First-principles data

When NpPd2Si2 (I4/mmm) is calculated with PBEsol (remark: not the ground state), the volume is 16.5 Å³/atom.
We ran HSE06 on Pb₂CdS₃ (I4/mmm) and found that its formation energy is -0.58 eV/atom.